First-principles data

With r2SCAN, we obtain for Cl_Te-P_Te in sphalerite-type cadmium(II) telluride (charge 0, atom: Cd with 1 P at 2.47 Å and 2 Te at 2.83 Å, 2.5 Å from the defect) a ground-state q_Bader(Cd) of 0.59 e and a change in Cd Bader charge relative to the perfect crystal of -0.01 e. Calculations on Cd hopping between interstitial positions in zirconium disilicide (space group Cmcm) (cell edges c, a, b in order of increasing length) with r2SCAN yield a QTAIM charge of Cd in the ground-state configuration of -0.25 e, a Cd magnetic moment in the lowest-energy configuration of 0 Bohr magnetons, a ΔV_rel (ground state) of 21.4 Å³, a shortest Cd–Si interatomic distance in the most stable configuration of 2.42 Å and a shortest Cd–Zr interatomic distance in the most stable configuration of 2.74 Å. With r2SCAN, we obtain for Cd_Ir in iridium (space group Fm-3m) a Bader charge on Cd of 0.61 e, a local magnetic moment on Cd of 0 Bohr magnetons and a closest Cd-Ir contact of 2.76 Å. With r2SCAN, we obtain for vacancy-mediated migration of Cd in titanium(IV) carbide (space group Fm-3m) (Ti-site substitutional–vacancy pair, vacancy also on the Ti site) a QTAIM charge of Cd in the ground-state configuration of 0.49 e, a Cd magnetic moment in the lowest-energy configuration of 0 Bohr magnetons, a ΔV_rel (ground state) of 3.8 Å³ and a shortest Cd–C interatomic distance in the most stable configuration of 2.23 Å. Calculations on Cd hopping between interstitial positions in TaTiN2 (space group I41/amd) (ordered phase of the alloy) with r2SCAN yield a QTAIM charge of Cd in the ground-state configuration of 1.07 e, a Cd magnetic moment in the lowest-energy configuration of 0 Bohr magnetons, a ΔV_rel (ground state) of 29.0 Å³, a shortest Cd–N interatomic distance in the most stable configuration of 2.13 Å and a shortest Cd–Ti interatomic distance in the most stable configuration of 2.54 Å.